At the DFT (r2SCAN) level, Sb substituting for Ca in Ca4Al6O13 (space group I-43m) (1 in 8) shows a substitution energy of 6.71 eV. At the DFT-LDA level, Ge substituting for Si (next to 8 Mo and 2 Si) in tetragonal Mo5Si3 (space group I4/mcm) (1 in 18) (remark: doubtful: it includes the strain energy of another functional's geometry) shows a substitution energy of 0.95 eV. According to DFT (r2SCAN), cadmium replacing tin (Cd_Sn) in Cu2ZnSnS4 (CZTS) (space group No. 82) (1 in 4) has a substitution energy of 0.32 eV. According to DFT-LDA, phosphorus replacing arsenic (P_As) in CaMgAsO4F (space group No. 15) (1 in 4) (remark: doubtful: it includes the strain energy of another functional's geometry) has a substitution energy of -4.08 eV. According to OFR2, gold replacing tin (Au_Sn) in PbSn2HgTe4 (space group No. 47) (1 in 8) (remark: doubtful: it includes the strain energy of another functional's geometry) has a substitution energy of 0.94 eV. At the PET-OMAD-S (machine-learned potential) level, Cu substituting for Au (4-fold site) in La2PdAu3Ge4 (space group C222) (1 in 9) shows a substitution energy of 0.23 eV. According to DFT (PBEsol), arsenic replacing titanium (As_Ti) in C15 TiCo2 (space group No. 227) (1 in 8) has a substitution energy of 1.27 eV. At the OFR2 level, phosphorus replacing sulfur (P_S) (4-fold site) in V3S4 (trivanadium tetrasulfide) (space group No. 176) (1 in 16) (remark: doubtful: it includes the strain energy of another functional's geometry) shows a substitution energy of 1.22 eV.